the Bethe-Salpeter equation (on r²SCAN's bands) predicts that tetragonal TeSeO$_{4}$ (space group P4$_{2}$/m, No. 84) has a lowest singlet exciton binding energy from the Bethe–Salpeter equation of 0.675 eV, an energy of the first bright exciton relative to the lowest singlet exciton of 0.000 meV, a splitting between the lowest singlet and the first non-dark singlet of 0.000 meV, a total oscillator strength of the first bright excitonic transition of 5.13 per nm³, an oscillator strength of the first bright exciton along its strongest polarization direction of 15.4 per nm³ and an energy of the lowest singlet exciton relative to the lowest triplet of 518.4 meV. r²SCAN predicts that a (111) slab of orthorhombic AgMg$_{2}$InS$_{4}$ (space group Cmmm, No. 65) has a surface energy γ of 0.62 J/m2. derived from Eliashberg theory (on r²SCAN's linear response, with PBEsol's spin-orbit correction) gives orthorhombic BaWRe$_{2}$N$_{6}$ (space group Amm2, No. 38) (spin-orbit: if heavy) a clean-limit depairing current density of 33 MA/cm². Boltzmann equation in the hybrid HSE06 predicts that rhombohedral Cu$_{9}$Cd$_{3}$SnSb$_{3}$S$_{13}$ (space group R3, No. 146) (temperature: 300) has a mean ratio of phonon linewidth to phonon frequency at 300 K from the Boltzmann equation with HSE06 force constants of 9.74 %. r²SCAN predicts that a (0001) slab of hexagonal Ti$_{2}$InC (space group P6$_{3}$/mmc, No. 194) has a surface energy γ of 1.89 J/m2. r²SCAN predicts that orthorhombic AlNbO$_{3}$ (space group Pmn2$_{1}$, No. 31) has a volumetric mass density of 5.11 g/cm³, an energy relative to the most stable decomposition products of 49 meV/atom and a cohesive energy of 6.61 eV per atom. r²SCAN predicts that triclinic ordered Sr$_{0.25}$Ca$_{0.75}$SbS$_{2}$F (space group P1, No. 1) has an elastic shear modulus of 10 GPa and a tensile modulus of 28 GPa. r²SCAN gives monoclinic ScHfB$_{4}$ (space group C2/m, No. 12) a resistivity ρ at 300 K of 9.0 micro-ohm cm. r²SCAN+U predicts that NiBaO2 (space group P6/mmm) has a volumetric mass density of 6.10 g/cm³ and an energy relative to the most stable decomposition products of 112 meV/atom. Boltzmann equation in r²SCAN gives Be2GeSiN4 (space group Pmn21) (temperature: 300, grain: 20) a lattice thermal conductivity (κ$_{xx}$ + κ$_{yy}$ + κ$_{zz}$)/3 at 300 K (r2SCAN, BTE) of 79.60 W/m·K, a smallest principal value of the lattice thermal conductivity tensor at 300 K from the Boltzmann transport equation with r²SCAN of 68.30 W/m·K, a κ$_{L}$ anisotropy (max/min) at 300 K from the r²SCAN phonon BTE of 1.33, a mean fractional phonon linewidth at T = 300 K from r²SCAN Boltzmann transport calculations of 0.20 %, an off-diagonal share of the lattice thermal conductivity at 300 K from r2SCAN Boltzmann transport of 0.26 % and an average lattice thermal conductivity at 300 K for a grain size of 20 nm (r2SCAN) of 12.2 W/m·K. r²SCAN predicts that cubic LiIn$_{3}$Se$_{4}$ (space group Pm$\bar{3}$m, No. 221) has a V/N of 23.3 Å3/atom. the Boltzmann equation for a metal (on r²SCAN's electron-phonon coupling, with PBEsol's spin-orbit correction) gives trigonal Mg$_{5}$Pd$_{5}$Sb (space group P3m1, No. 156) (spin-orbit: if heavy) a resistivity due to phonon scattering at 300 K, calculated with the r2SCAN functional and any correction for spin-orbit interaction of 10.19 micro-ohm cm, a r2SCAN electron-phonon resistivity at 300 K in the lowest-resistivity direction, including any SOC correction of 9.30 micro-ohm cm, a maximum-to-minimum directional resistivity ratio from r2SCAN with any spin-orbit coupling correction of 1.36, an electron mean free path λ at 300 K (r2SCAN, with any SOC correction) of 19.7 nm, a τ$_{Drude}$(300 K) of 21.8 fs and a ρ(300 K) for 8 nm × 8 nm wire (r2SCAN, SOC-corrected where applicable) of 23.8 micro-ohm cm. r²SCAN+DMFT at 600 K with no U on the anions, paramagnetic, at long wavelengths gives monoclinic LiPdCrO$_{4}$ (space group P2/m, No. 10) a long-wavelength refractive index from DMFT of 2.67. r²SCAN gives rhombohedral Y$_{2}$Ru$_{3}$Ge (space group R$\bar{3}$m, No. 166) an elastic shear modulus of 42 GPa and a tensile modulus of 115 GPa. r²SCAN gives Sr2ZrTi(BO3)4 (space group P-1) a formation energy per atom of -3.10 eV per atom. r²SCAN predicts that monoclinic CsHgAlSe$_{3}$ (space group P2$_{1}$/c, No. 14) (temperature: 300) has a lattice thermal conductivity along the c axis at 300 K (BTE, r2SCAN) of 0.15 W/m·K. r²SCAN predicts that a (112) slab of tetragonal FeNi$_{2}$Pt (space group P4$_{2}$/mmc, No. 131) has a work function of 5.04 eV. r²SCAN+D4 predicts that hexagonal GaGeSe (space group P6$_{3}$mc, No. 186) has a formation energy per atom of -0.45 eV per atom. r²SCAN+rVV10 predicts that rhombohedral Cu$_{3}$VTeS$_{3}$ (space group R3m, No. 160) has a formation energy per atom of -0.60 eV per atom. HSE predicts that triclinic Bi$_{6}$TeO$_{12}$ (space group P$\bar{1}$, No. 2) has a calculated band gap of 3.61 eV. r²SCAN, for the best-conducting or the mean polarisation gives rhombohedral Pb$_{2}$S$_{3}$ (space group R$\bar{3}$m, No. 166) a lowest plasmon energy ħω_p (highest-conductivity or averaged polarization) of 2.67 eV. r²SCAN gives hexagonal Ir$_{2}$Si$_{3}$ (space group P6$_{3}$/mmc, No. 194) a volumetric mass density of 10.24 g/cm³, an energy relative to the most stable decomposition products of 111 meV/atom, a cohesive energy of 6.22 eV per atom and an electronic density of states at the Fermi level N(E$_{F}$) of 0.29 per eV per atom. r²SCAN gives orthorhombic RbHfON (space group Pbca, No. 61) a V/N of 20.2 Å3/atom. r²SCAN+rVV10 predicts that hexagonal Ti$_{3}$Ru$_{3}$AsP$_{2}$ (space group P$\bar{6}$2m, No. 189) has a formation energy per atom of -0.99 eV per atom. r²SCAN gives the (10-11) surface of CrSi12As6 (space group R-3) a work function of 4.71 eV. HSE06+D3 predicts that orthorhombic carbon diselenide (CSe$_{2}$) (space group Cmce, No. 64) has a magnetization M of 0.00 μB/atom. r²SCAN+U predicts that triclinic PdCr$_{2}$F$_{8}$ (space group P$\bar{1}$, No. 2) has an incompressibility of 30 GPa. r²SCANh gives rhombohedral TlBaTiTaO$_{6}$ (space group R3m, No. 160) a formation energy per atom of -2.90 eV per atom. r²SCAN predicts that rhombohedral MgTiWO$_{6}$ (space group R3, No. 146) has a d$_{h}$ of 10.7 pC/N, a lowest eigenvalue of the piezoelectric strain tensor d$_{3jk}$ (field along polar axis 3) of 0.6 pC/N, a highest piezoelectric charge constant in shear of 126.2 pC/N and a k²_max (thickness-shear mode) of 57.2 %. r²SCAN gives TaNbN2 (space group P-6m2) a degree of current spin polarization (negative when minority-spin dominated) of 0.00 %, a lowest plasma frequency ω$_{p}$ along any direction of 0.89 eV, an ω$_{p}$ (maximum over directions) of 1.17 eV, a ρλ of 171.0 10⁻¹⁶ Ω m², a ρλ along the best axis of 146.7 10⁻¹⁶ Ω m² and a product of bulk resistivity and mean free path along the least favourable axis of 256.1 10⁻¹⁶ Ω m². r²SCANh gives monoclinic CaBiAlTiO$_{6}$ (space group Pc, No. 7) (remark: without LO-TO splitting) a maximum zone-center phonon frequency (no LO-TO splitting) of 782 cm⁻¹. r²SCAN gives andalusite (Al$_{2}$SiO$_{5}$) a volumetric mass density of 3.15 g/cm³, an energy relative to the most stable decomposition products of -5 meV/atom and a cohesive energy of 6.46 eV per atom. In experiments on Al2SiO5 (Pnnm), the density is 3.16 g/cm³ (andalusite, specific gravity of mineral).